Computed values

According to HSE06, AgCuB2Se4 in P-1, triclinic (remark: doubtful: the cell and its end members may not have kept one structure) has a mixing energy relative to CuBSe2 and AgBSe2 in the C2/m structure of -14.77 meV/atom.